{"compound": "tetragonal NiBiO4", "space_group": "I41md, no. 109", "method": "MACE-MPA-0 (machine-learned potential)", "remark": "without LO-TO splitting", "highest zone-center phonon frequency [cm⁻¹]": 638}